Calculated properties

Within r2SCAN, Ga3Mg5Ba (Cmcm) is found to have a principal component of the electric field gradient at the barium site of 1.51 ×10²¹ V/m², an EFG asymmetry (Ba) of 0.24, a Ba quadrupolar coupling magnitude of 8.62 MHz and a highest-frequency Ba NQR line of 4.35 MHz.
Within r2SCAN, CuSbOSe (Aem2) is found to have a principal component of the electric field gradient at the selenium site of 13.5 ×10²¹ V/m² and an EFG asymmetry (Se) of 0.38.
Within r2SCAN+rVV10, PaK2I8 (C2/m) is found to have a PDOS(E_F) of protactinium 6d orbitals per eV per atom of Pa of 0.00, a PDOS(E_F) of protactinium 5f orbitals per eV per atom of Pa of 1.43 and a PDOS(E_F) of iodine 5p orbitals per eV per atom of I of 0.12.
Within HSE06, Tl2KPO4 (Pmn21) is found to have a calculated smallest valence-to-conduction band separation at the same k-point of 2.30 eV, a calculated band gap in the presence of spin-orbit coupling of 2.01 eV and a calculated direct band gap with SOC of 2.23 eV.
Er2TbNa3S6 (C2/m) was studied in r2SCAN shifted to the HSE06 gap (remark: 4f levels left out), where its energy at which direct absorption first reaches 1 per micrometre equals 4.07 eV, its calculated absorption onset relative to the band gap equals 0.84 eV, its energy at which direct absorption first reaches 10 per micrometre equals 4.13 eV, its linear absorption coefficient (direct transitions, 589 nm) equals 0.00 per μm and its ideal solar cell efficiency η (thickness L = 0.5 μm, direct absorption) equals 0.0 %.
AuRhCa4 (C2/c) was studied in r2SCAN, where its C11 equals 66.6 GPa, its C12 equals 15.9 GPa, its C13 equals 21.9 GPa, its C22 equals 62.9 GPa, its C23 equals 22.9 GPa and its C33 equals 70.2 GPa.
PdWTi2 (P4/mmm) was studied in r2SCAN, where its 3d-projected electron count per Ti site in the occupied bands equals 2.8, its normalized first moment of the occupied Ti 3d projected density of states about E_F equals -1.86 eV, its 5d-projected electron count per W site in the occupied bands equals 5.3, its normalized first moment of the occupied W 5d projected density of states about E_F equals -1.72 eV, its 4d-projected electron count per Pd site in the occupied bands equals 9.1 and its normalized first moment of the occupied Pd 4d projected density of states about E_F equals -4.20 eV.
Within r2SCAN, RuMgRa2O6 (Fm-3m) is found to have a minimum ruthenium–oxygen bond distance d_min of 1.94 Å, a minimum magnesium–oxygen bond distance d_min of 2.15 Å and a minimum radium–oxygen bond distance d_min of 2.89 Å.